Simulation summary

r2SCAN gives tetragonal Al4InPt3Sr2 in No. 115 a formation energy of -0.9 eV/atom.
r2SCAN+rVV10 gives monoclinic BiSnP in No. 12 a formation energy of 0.1 eV/atom.